Within GGA-PBEsol, tetragonal KLaTi₂O₆ (space group I4̄2m) (+3% isotropic strain within the (001) plane) is found to have a cell parameter a of 5.627 Å, a c-axis lattice parameter of 7.688 Å, a crystal density of 5.045 g/cm3, an average nearest-neighbor distance ⟨d_NN⟩ of 2.091 Å, a minimum distance from La to its nearest neighbors of 2.528 Å and a largest La–ligand distance in the first coordination shell of 3.008 Å. Within optB88-vdW, 1T-TaS2 (space group P-3m1) is found to have a density of states within about 0.2 eV of the Fermi energy of 0.533 states/eV per atom, an average v_F of 4.979 10⁵ m/s, a polycrystalline shear modulus in the Voigt-Reuss-Hill approximation of 35.60 GPa, a polycrystalline Young's modulus (Hill) of 86.96 GPa, an elastic stiffness c11 of 170.4 GPa and an elastic stiffness c12 of 37.16 GPa. Within GGA-PBE, δ′-Ti₂N (-1% isotropic strain within the (100) plane) is found to have a density of states within about 0.2 eV of the Fermi energy of 0.437 states/eV per atom, an energy relative to the unstrained structure of 2.958 meV per atom and a half-trace of the in-plane stress tensor (compression negative) of -3.676 GPa. monoclinic Ta₄WTi₂C₇ (space group Cm) (-1.6% isotropic strain within the (001) plane) was studied in r²SCAN, where its energy relative to the unstrained structure equals 11.99 meV per atom and its half-trace of the in-plane stress tensor (compression negative) equals -11.17 GPa.